Computed values

When the reaction [C4H10O3Si]H* + Ru(EtCp)2 → [C4H10O3Si]Ru(EtCp)* + EtCpH (Ru(EtCp)2 = bis(ethylcyclopentadienyl)ruthenium) at a full inhibitor layer of butyltrihydroxysilane (bound by Si(nBu)(OH)3 → SiC4H11O3* + H*; 2.8 per nm²), less one molecule per cell, on methylated amorphous SiO₂ with 2.8 × 10¹⁴ Si-CH₃/cm² and 1.4 × 10¹⁴ OH/cm² (SiOCH model) (simulation cell cross-section 1.45 nm²) is calculated with r2SCAN+rVV10 (remark: not checked against measurements; an unconfirmed saddle; one patch of a glass that a learned potential made; the slab may have a lower form), the energy of the transition state with respect to the separated reactants is 0.89 eV and the barrier height measured from the adsorbed state is 1.79 eV.